Simulation summary

Crystal & Symmetry & Functional & Magnetization [T] & Spin polarisation P(EF) [%] \\
\hline
tetragonal SnUN & P4/nmm & r2SCAN & 0.35 & 71 \\
tetragonal Co₄La & I4/mmm & r2SCAN & 0.97 & -50 \\
rhombohedral Ni₁₅Mg₂Sr₂ & R3̄m & r2SCAN & 0.31 & -67 \\
tetragonal FeMn₂GeN & P4/mmm & r2SCAN & 0.51 & -6 \\